DFT results

Cs2NaTi3F12 (#166) by r²SCAN+U → calculated band gap 1.92 eV
C16H19BrO3S (#2) by HSE06 → calculated band gap 4.20 eV